First-principles data

Calculations on O on N's site in Si2N2O (Cmc21) (net spin 0 μB at charge +1 and 1 μB at charge 0) with HISS + one-dimensional multiphonon theory with HSE06 coupling (remark: one charge is never the lowest (negative U); one vibration describes it poorly; from an extrapolated curve; other routes probably dominate; such values missed their lab check badly, and real capture can be far faster) yield an electron capture cross-section σ_n at 300 K via direct multiphonon emission, defect charge q = +1 before capture of 2.4e-16 cm².
With HISS + one-dimensional multiphonon theory with HSE06 coupling, we obtain for the S(O)–H(i) pair in β-gallia (O site in a shell of 3 Ga, mean radius 1.91 Å, charge states +2 and +1 with net moments of 1 μB and 0 μB respectively) (remark: one charge is never the lowest (negative U); the pair isn't bound at some charges; the host also self-traps holes; the repulsion is overstated; such values missed their lab check badly, and real capture can be far faster) a direct MPE hole capture cross section at 300 K (initial charge +1) of 8.4e-20 cm².
Calculations on a Cd(Mg) center in B1 magnesium monoxide (M_tot = 1 μ_B at q = +1, M_tot = 0 μ_B at q = 0) with DD-r2SCAN + one-dimensional multiphonon theory with HSE06 coupling (remark: from an extrapolated curve; such values missed their lab check badly, and real capture can be far faster) yield a direct MPE hole capture cross section at 300 K (initial charge 0) of 4.9e-17 cm².
Calculations on N on Si's site next to S on Si's site in diamond cubic Si (Fd-3m) (net spin 0 μB at charge +1 and 1 μB at charge 0) with HSE06 + one-dimensional multiphonon theory (remark: depends on the cell's size; other routes probably dominate; such values missed their lab check badly, and real capture can be far faster) yield an electron capture cross-section σ_n at 300 K via direct multiphonon emission, defect charge q = +1 before capture of 2e-14 cm², an electron capture cross-section σ_n at 150 K via direct multiphonon emission, defect charge q = +1 before capture of 2.6e-14 cm², an electron capture cross-section σ_n at 450 K via direct multiphonon emission, defect charge q = +1 before capture of 1.8e-14 cm², an electron trapping coefficient at 300 K via direct multiphonon emission, trap charge state +1 prior to capture of 4.1e-07 cm³/s and a thermal activation energy of σ_n near 300 K, electron capture at q = +1 of -0.01 eV.
Calculations on the C(Si)–Vac(N) pair in beta-trisilicon tetranitride (N site type: 3 × Si at mean 1.73 Å, spin polarization 1 μB at q = 0 and 0 μB at q = -1, metastable minimum used for q = -1) with HSE06 + one-dimensional multiphonon theory (remark: depends on where the coupling is taken; such values missed their lab check badly, and real capture can be far faster) yield an electron capture cross-section σ_n at 300 K via direct multiphonon emission, defect charge q = 0 before capture of 6.5e-15 cm², an electron capture cross-section σ_n at 150 K via direct multiphonon emission, defect charge q = 0 before capture of 7.6e-15 cm², an electron capture cross-section σ_n at 450 K via direct multiphonon emission, defect charge q = 0 before capture of 6.7e-15 cm², an electron trapping coefficient at 300 K via direct multiphonon emission, trap charge state 0 prior to capture of 9e-08 cm³/s and a thermal activation energy of σ_n near 300 K, electron capture at q = 0 of 0.00 eV.
Calculations on a Re(Al) center in α-aluminium oxide (M_tot = 1 μ_B at q = +3, M_tot = 2 μ_B at q = +2) with DD-r2SCAN + one-dimensional multiphonon theory with HSE06 coupling (remark: the carrier changes its orbital on the way; from an extrapolated curve; the repulsion is overstated; such values missed their lab check badly, and real capture can be far faster) yield a direct MPE hole capture cross section at 300 K (initial charge +2) of 5.1e-22 cm².
With r2SCAN + one-dimensional multiphonon theory with HSE06 coupling, we obtain for the Al(Si)–Vac(C) pair in 4H-carborundum (C at the h site, Si at the k site, total moment 0 μB for q = +1 and 1 μB for q = 0, metastable geometry for q = +1) (remark: from an extrapolated curve; other routes probably dominate; such values missed their lab check badly, and real capture can be far faster) an electron capture cross-section σ_n at 300 K via direct multiphonon emission, defect charge q = +1 before capture of 7.9e-16 cm².
With HSE06 + one-dimensional multiphonon theory, we obtain for a C(O) center in monoclinic zirconium oxide (O site type: 3 × Zr at mean 2.09 Å, spin polarization 2 μB at q = +2 and 1 μB at q = +1, metastable minimum used for q = +2) (remark: one charge is never the lowest (negative U); other routes probably dominate; such values missed their lab check badly, and real capture can be far faster) an electron capture cross-section σ_n at 300 K via direct multiphonon emission, defect charge q = +2 before capture of 2.9e-20 cm², an electron capture cross-section σ_n at 150 K via direct multiphonon emission, defect charge q = +2 before capture of 8e-21 cm², an electron capture cross-section σ_n at 450 K via direct multiphonon emission, defect charge q = +2 before capture of 1.6e-19 cm², an electron trapping coefficient at 300 K via direct multiphonon emission, trap charge state +2 prior to capture of 1.9e-13 cm³/s and a thermal activation energy of σ_n near 300 K, electron capture at q = +2 of 0.09 eV.
With HISS + one-dimensional multiphonon theory with HSE06 coupling, we obtain for an As(O) center in zincite (zinc monoxide) (total magnetic moment 1 μB for q = +2 and 2 μB for q = +1, metastable configuration at q = +2) (remark: one charge is never the lowest (negative U); a lower electronic state was found; such values missed their lab check badly, and real capture can be far faster) a direct MPE hole capture cross section at 300 K (initial charge +1) of 6.2e-18 cm².
With HSE06 + one-dimensional multiphonon theory, we obtain for a Ru(Cd) center in zinc-blende cadmium(II) telluride (No. 216) (total magnetic moment 1 μB for q = +1 and 2 μB for q = 0, metastable configuration at q = 0) (remark: from an extrapolated curve; such values missed their lab check badly, and real capture can be far faster) a direct MPE hole capture cross section at 300 K (initial charge 0) of 9.3e-16 cm², a direct MPE hole capture cross section at 150 K (initial charge 0) of 9.4e-17 cm², a direct MPE hole capture cross section at 450 K (initial charge 0) of 2e-15 cm², a nonradiative hole capture coefficient at 300 K, direct multiphonon emission, for a centre initially in charge state 0 of 1.2e-08 cm³/s and an activation energy of the hole capture cross section near 300 K for charge state 0 of 0.06 eV.
With HSE06 + one-dimensional multiphonon theory, we obtain for N on O's site in cubic Sc2O3 (Ia-3) (net spin 1 μB at charge +2 and 0 μB at charge +1) (remark: other routes probably dominate; such values missed their lab check badly, and real capture can be far faster) an electron capture cross-section σ_n at 300 K via direct multiphonon emission, defect charge q = +2 before capture of 1.4e-24 cm², an electron capture cross-section σ_n at 450 K via direct multiphonon emission, defect charge q = +2 before capture of 1.1e-23 cm² and an electron trapping coefficient at 300 K via direct multiphonon emission, trap charge state +2 prior to capture of 1.5e-17 cm³/s.
Calculations on an As(Ga) center in CuAu-type GaInAs2 (M_tot = 0 μ_B at q = +2, M_tot = 1 μ_B at q = +1) with r2SCAN + one-dimensional multiphonon theory with HSE06 coupling (remark: such values missed their lab check badly, and real capture can be far faster) yield an electron capture cross-section σ_n at 300 K via direct multiphonon emission, defect charge q = +2 before capture of 1.6e-13 cm² and a direct MPE hole capture cross section at 300 K (initial charge +1) of 4.2e-18 cm².
Calculations on an Ag(In) center in cubic indium sesquioxide (In site type: 6 × O at mean 2.19 Å, spin polarization 1 μB at q = +1 and 0 μB at q = 0, metastable minimum used for q = +1) with HSE06 + one-dimensional multiphonon theory (remark: the host also self-traps holes; from an extrapolated curve; such values missed their lab check badly, and real capture can be far faster) yield a direct MPE hole capture cross section at 300 K (initial charge 0) of 1.3e-15 cm², a direct MPE hole capture cross section at 150 K (initial charge 0) of 2e-15 cm², a direct MPE hole capture cross section at 450 K (initial charge 0) of 9.9e-16 cm², a nonradiative hole capture coefficient at 300 K, direct multiphonon emission, for a centre initially in charge state 0 of 7e-09 cm³/s and an activation energy of the hole capture cross section near 300 K for charge state 0 of -0.02 eV.
With DD-r2SCAN + one-dimensional multiphonon theory with HSE06 coupling, we obtain for N on O's site next to Sn on In's site in InGaZnO4 (P2/m) (with its cations ordered, on the In site with 6 O neighbours at a mean 2.19 Å and the O site with 1 Ga + 3 In neighbours at a mean 2.15 Å, net spin 1 μB at charge +1 and 0 μB at charge 0) (remark: the pair isn't bound at some charges; other routes probably dominate; such values missed their lab check badly, and real capture can be far faster) an electron capture cross-section σ_n at 300 K via direct multiphonon emission, defect charge q = +1 before capture of 3.8e-21 cm².
Calculations on the H(i)–O(i) pair in monoclinic hafnium dioxide (M_tot = 1 μ_B at q = 0, M_tot = 0 μ_B at q = -1) with r2SCAN + one-dimensional multiphonon theory with HSE06 coupling (remark: one charge is never the lowest (negative U); the host also self-traps holes; from an extrapolated curve; near or past the s-wave limit, so it only shows fast capture; such values missed their lab check badly, and real capture can be far faster) yield a direct MPE hole capture cross section at 300 K (initial charge -1) of 2.7e-14 cm².
Calculations on the Si(Al)–Vac(Al) pair in 2H-aluminium nitride (M_tot = 2 μ_B at q = 0, M_tot = 1 μ_B at q = -1) with HSE06 + one-dimensional multiphonon theory (remark: the carrier moves to other atoms on the way, and a lower barrier may exist; the carrier changes its orbital on the way; from an extrapolated curve; other routes probably dominate; such values missed their lab check badly, and real capture can be far faster) yield a direct MPE hole capture cross section at 300 K (initial charge -1) of 3.2e-20 cm², a direct MPE hole capture cross section at 150 K (initial charge -1) of 4.1e-20 cm², a direct MPE hole capture cross section at 450 K (initial charge -1) of 4.7e-20 cm², a nonradiative hole capture coefficient at 300 K, direct multiphonon emission, for a centre initially in charge state -1 of 2.9e-13 cm³/s and an activation energy of the hole capture cross section near 300 K for charge state -1 of 0.01 eV.
Calculations on a Vac(Al) center in zinc-blende aluminium arsenide (M_tot = 3 μ_B at q = 0, M_tot = 2 μ_B at q = -1) with r2SCAN + one-dimensional multiphonon theory with HSE06 coupling (remark: the spin is unsure; from an extrapolated curve; other routes probably dominate; such values missed their lab check badly, and real capture can be far faster) yield a direct MPE hole capture cross section at 300 K (initial charge -1) of 6.7e-16 cm².
With HISS + one-dimensional multiphonon theory with HSE06 coupling, we obtain for a C(O) center in rutile tin(IV) oxide (M_tot = 1 μ_B at q = +3, M_tot = 0 μ_B at q = +2) (remark: it has rearranged away from the named sites; the same atoms are lower as another defect; a lower electronic state was found; the carrier changes its orbital on the way; one vibration describes it poorly; from an extrapolated curve; other routes probably dominate; such values missed their lab check badly, and real capture can be far faster) an electron capture cross-section σ_n at 300 K via direct multiphonon emission, defect charge q = +3 before capture of 1.2e-15 cm².
Calculations on Cu on Ti's site in anatase TiO2 (I41/amd) (net spin 3 μB at charge 0 and 2 μB at charge -1) with DD-r2SCAN + one-dimensional multiphonon theory with HSE06 coupling (remark: the same atoms are lower as another defect; the host also self-traps holes; from an extrapolated curve; near or past the s-wave limit, so it only shows fast capture; such values missed their lab check badly, and real capture can be far faster) yield a direct MPE hole capture cross section at 300 K (initial charge -1) of 3.2e-14 cm².
Calculations on the O(C)–Vac(C) pair in diamond (carbon) (M_tot = 1 μ_B at q = +1, M_tot = 2 μ_B at q = 0) with r2SCAN + one-dimensional multiphonon theory with HSE06 coupling (remark: may be a broken-symmetry spin state; from an extrapolated curve; other routes probably dominate; such values missed their lab check badly, and real capture can be far faster) yield a direct MPE hole capture cross section at 300 K (initial charge 0) of 2.4e-24 cm².
Calculations on the Li(Ga)–Mg(Ga) pair in hexagonal gallium mononitride (M_tot = 1 μ_B at q = -2, M_tot = 0 μ_B at q = -3) with HISS + one-dimensional multiphonon theory with HSE06 coupling (remark: the pair isn't bound at some charges; from an extrapolated curve; other routes probably dominate; such values missed their lab check badly, and real capture can be far faster) yield a direct MPE hole capture cross section at 300 K (initial charge -3) of 1.6e-21 cm².
With r2SCAN + one-dimensional multiphonon theory with HSE06 coupling, we obtain for a Vac(N) center in h-boron nitride (No. 194) (M_tot = 0 μ_B at q = +1, M_tot = 1 μ_B at q = 0) (remark: other routes probably dominate; such values missed their lab check badly, and real capture can be far faster) a direct MPE hole capture cross section at 300 K (initial charge 0) of 7.8e-22 cm².
With HISS + one-dimensional multiphonon theory with HSE06 coupling, we obtain for Mo on Ti's site in tetragonal SrTiO3 (I4/mcm) (net spin 0 μB at charge +2 and 1 μB at charge +1) (remark: the carrier changes its orbital on the way; depends on the cell's size; may include a distortion of the host itself; from an extrapolated curve; such values missed their lab check badly, and real capture can be far faster) an electron capture cross-section σ_n at 300 K via direct multiphonon emission, defect charge q = +2 before capture of 1.5e-14 cm².
Calculations on interstitial B in α-quartz SiO2 (P3221) (net spin 1 μB at charge 0 and 0 μB at charge -1, in a metastable form at charge -1) with HSE06 + one-dimensional multiphonon theory (remark: one charge is never the lowest (negative U); a lower electronic state was found; one vibration describes it poorly; such values missed their lab check badly, and real capture can be far faster) yield an electron capture cross-section σ_n at 300 K via direct multiphonon emission, defect charge q = 0 before capture of 2e-16 cm², an electron capture cross-section σ_n at 150 K via direct multiphonon emission, defect charge q = 0 before capture of 2.8e-16 cm², an electron capture cross-section σ_n at 450 K via direct multiphonon emission, defect charge q = 0 before capture of 1.8e-16 cm², an electron trapping coefficient at 300 K via direct multiphonon emission, trap charge state 0 prior to capture of 3.3e-09 cm³/s and a thermal activation energy of σ_n near 300 K, electron capture at q = 0 of -0.01 eV.